First-principles data

Calculations on a substitutional S atom (SC) in diamond (carbon) (neutral) with hybrid DFT (HSE06) (remark: from a small supercell, whose images affect the defect strongly) yield a sulfur–carbon distance for the 3 closest carbon neighbors of 1.67 angstrom and an interatomic distance r(S–C) to the 4th closest C atom of 1.93 angstrom.